With HSE06, we obtain for Sr₄CrFeO₆ (space group C2/m) (-1.6% [001] uniaxial strain) a theoretical band gap of 1.72 eV.

Calculations on LaPdZn₂Si (space group Imm2) with r²SCAN yield a density of states within about 0.2 eV of the Fermi level of 0.462 states/eV per atom.